DFT results

DFT-r2SCAN run on Zn7Fe in Fm-3m finished: magnetization = 0.27 T, spin polarization at the Fermi level = -1 %